- zinc (0001) bonded to yttrium orthoaluminate (001) (orthorhombic perovskite type): r2SCAN+rVV10 (remark: this method failed a lab check: a work of adhesion's change between two substrates) work of separation 0.79 J/m^2, adhesion energy Wad (capped at twice the metal's surface energy) 0.79 J/m^2, contact angle (CA) 69 °
- C2/c lutetium niobate (010) with a P21 HZO (001) [ferroelectric hafnia (100)] overlayer: r2SCAN+rVV10 work of separation 2.35 J/m^2, shortest interatomic distance across the interface 2.25 Å, interface dipole barrier 0.23 eV
- R-3c gallium fluoride (10-14) with a R-3m barium hexafluorotitanate (01-12) overlayer: r2SCAN+rVV10 work of separation 0.85 J/m^2, shortest interatomic distance across the interface 1.91 Å, interface dipole barrier -2.10 eV
- Pb(001) on V-ended VB2(0001) (aluminium diboride structure): r2SCAN+rVV10 work of separation 2.66 J/m^2, adhesion energy Wad (capped at twice the metal's surface energy) 0.93 J/m^2, contact angle (CA) 0 °, interfacial distance 2.31 Å